First-principles data

HISS predicts that an N vacancy near the interface of Si3N4 on the polar faces of Al0.25Ga0.75N (5.8 Å into the Al0.25Ga0.75N from interface 2, the N face, (000-1), of Al0.25Ga0.75N against Si3N4, at a site bonded to 2 Al + 2 Ga) (remark: one site in one model; shallow levels aren't counted) has a stable charge with the Fermi level at the VBM of Al0.25Ga0.75N of 3 e and a stable charge with the Fermi level at the CBM of Al0.25Ga0.75N of 0.00 e.
HISS predicts that an O vacancy near the interface of Al2O3 on Al0.25Ga0.75N(0001) (3.0 Å into the amorphous Al2O3 from interface 1, the Ga face, (0001), of Al0.25Ga0.75N against Al2O3, at a site bonded to 4 Al) (remark: one site in one model; shallow levels aren't counted; a lower structure may be missing) has a stable charge with the Fermi level at the VBM of Al0.25Ga0.75N of 2 e and a stable charge with the Fermi level at the CBM of Al0.25Ga0.75N of 0.00 e.